Simulation summary

orthorhombic Si$_5$Sn in Imm2, #44 by HSE06@PBE -> calculated E$_g$ (direct) 1.137 eV
monoclinic Se$_4$SnTi in P2/m, #10, Bi-on-Sn substitution (Bi$_{\mathrm{Sn}}$), 1-in-4 replacement by DFT-LDA -> substitution energy 0.40 eV